DFT results

RbVOBr4 (C2), neutral H interstitial, 28-atom cell, from the pure elements by rVV10 -> formation energy -0.13 eV
AlIn5P4Sb2 (No. 156), Al_{Sb}^0 (site 2 of 2), 36-atom cell, chemical potentials of the pure elements by PBEsol (remark: doubtful) -> formation energy 0.95 eV
ordered AlAs0.8Sb0.2 (No. 8), V_{As}^0 (site 4 of 4), 50-atom cell, chemical potentials of the pure elements by r²SCAN -> formation energy 4.45 eV
AlAs7Ga6 (No. 5), Ga_{As}^0 (site 1 of 4), 56-atom cell, chemical potentials of the pure elements by LDA (remark: doubtful: it includes the strain energy of another functional's geometry) -> formation energy 2.15 eV
Ca2InZn2 (No. 127), V_{Ca}^0, 30-atom cell, chemical potentials of the pure elements by PBEsol -> formation energy 2.03 eV
Ge8SSe6Te (P1), neutral Te interstitial, 32-atom cell, from the pure elements by revTPSS (remark: doubtful: it includes the strain energy of another functional's geometry) -> formation energy 2.64 eV
InBi4Te7 (P-3m1), neutral Te vacancy (site 3 of 4), 36-atom cell, from the pure elements by SevenNet-l3i5 (machine-learned potential) (remark: doubtful: it includes the strain energy of another functional's geometry) -> formation energy 1.19 eV
Au14CuGe (No. 38), Cu_{Au}^0 (site 2 of 7), 32-atom cell, chemical potentials of the pure elements by PBEsol -> formation energy 0.09 eV